DFT results

## elementary step SiH(CH$_3$)$_3$* → Si(CH$_3$)$_3$* + H* on Si-covered Ir(111) with 7.8 preadsorbed Si atoms per nm², 1.03 nm² cell
optB88-vdW//rev-vdW-DF2 results
remark: the same calculation in rev-vdW-DF2 missed its lab check on clean surfaces' barriers
activation energy from the adsorbed reactant: 0.37 eV
apparent activation energy relative to the gas-phase reactant: -0.13 eV

## reaction Rh(acac)(cod)* → Rh(cyclo[CH2CH2CHCHCH2CHCHCH])(acac)* + H* on Rh(111) precovered with 5.1 O per nm², 1.57 nm² cell, acac: acetylacetonate, cod: 1,5-cyclooctadiene
RPBE//rev-vdW-DF2 results
remark: the reactant is unbound in this method, so this means little
activation energy from the adsorbed reactant: 1.32 eV

## step HCOOH* → CHOH* + O* on DMPD-precovered Ru(10$\bar{1}$5) (1.2 DMPD/nm²), 1.69 nm² cell, dmpd: 2,4-dimethylpentadienyl
RPBE//rev-vdW-DF2 results
activation energy from the adsorbed reactant: 0.82 eV
reverse activation barrier from the separately adsorbed products: 1.53 eV

## CH$_3$C(CH$_2$)O* → CH$_3$C(CH)O* + H* on Pt(111)
optB88-vdW//rev-vdW-DF2 results
remark: the same calculation in rev-vdW-DF2 missed its lab check
activation energy from the adsorbed reactant: 0.67 eV